Calculated properties

According to SCAN+rVV10, MoSn2Se3Te3 [P3m1] has a formation energy of -0.15 eV/atom.
According to MACE-MPA-0 (machine-learned potential), TaMoIr6 [P-6m2] has a formation energy of -0.47 eV/atom.
According to rSCAN, K2ZrTaS6 [Fm-3m] (remark: doubtful: it includes the strain energy of another functional's geometry) has a formation energy of -1.34 eV/atom.
At the GGA-PBEsol level, CdHg5S2Te4 [P3m1] shows a formation energy of -0.16 eV/atom.
According to r²SCAN, SrPtIn6 [P4/mmm] has a formation energy of -0.47 eV/atom.
At the r²SCAN level, Sc6CuAuAl4 [I4/mmm] shows a formation energy of -0.52 eV/atom.
According to revTPSS, VRuFe2 [P4/mmm] (remark: doubtful) has a formation energy of -0.05 eV/atom.
At the vdW-DF-cx level, NaCu2InTiSe4 [P-42m] (remark: doubtful: it includes the strain energy of another functional's geometry) shows a formation energy of -0.57 eV/atom.